DFT results

Compound & Space group & System & Method & Remark & Result \\
\hline
(110) Zr2PdAl surface & #123 & 8.5 Å thick film & HSE06 hybrid DFT & - & N(E) within ~0.2 eV of E_F 0.710 states/eV per atom \\
(100) Y2AuSi2 surface & #127 & 6.8 Å thick film & v2-sregTM & doubtful & N(E) within ~0.2 eV of E_F 0.541 states/eV per atom \\
Sr6Pt2Au & P-31m & (11-20) surface, 11.1 Å film & r2SCAN meta-GGA & doubtful & N(E) within ~0.2 eV of E_F 0.504 states/eV per atom \\
(111) Ni8N surface & #225 & 4.1 Å thick film & r2SCAN meta-GGA & - & N(E) within ~0.2 eV of E_F 1.164 states/eV per atom \\
(10-10) Ag3In surface & #194 & 10.2 Å thick film & WC & doubtful & N(E) within ~0.2 eV of E_F 0.321 states/eV per atom \\
(11-20) Mn6CN2 surface & #162 & 9.4 Å thick film & HSE06 hybrid DFT & - & N(E) within ~0.2 eV of E_F 0.259 states/eV per atom; spin polarisation near the Fermi level -4.21 %; max. atomic spin moment m_s 3.466 Bohr magnetons \\
Heusler TiPd2Sn & Fm-3m & (110) surface, 4.5 Å film & HSE06 hybrid DFT & - & N(E) within ~0.2 eV of E_F 0.511 states/eV per atom \\
Ca5Pd4Ag & #123 & - & HSE06 hybrid DFT & - & N(E) within ~0.2 eV of E_F 0.284 states/eV per atom \\